Computed values

crystal, system, theory, remark, energy change on desorption of the gaseous product [eV]
bare β-Si3N4(0001), "etch step *NH2 + *NH → *N + NH3(g) (NH3 forming from NH2 and a neighbouring NH; once the site has reacted with 3 HF), 1.50 nm² cell", ωB97M-V//r2SCAN+rVV10, "not checked against measurements; the surface is metastable, as it has a lower form", 2.49
pristine monoclinic HfO2(001), "etch step *Hf + *OH + HF(g) → *Hf-F + H2O(g) (HF turning OH into H2O; once the site has reacted with 1 HF), surface unit cell of 1.06 nm²", r2SCAN+rVV10, "not checked against measurements; a better way to the gas may need less; the surface is metastable, as it has a lower form", 1.93